Q: What does HSE06 hybrid DFT give for ZnGaAsS in Pmm2, orthorhombic?
A: The computed band gap is 1.2 eV.

Q: What does at 0 K, r2SCAN give for LiAg2SbS4 in Pmn21?
A: The maximum r_ij^S is 6.20 pm/V, the largest n³r at constant strain is 99.6 pm/V and the constant-strain n³r normalised by the permittivity along the field for the most favourable direction is 11.46 pm/V.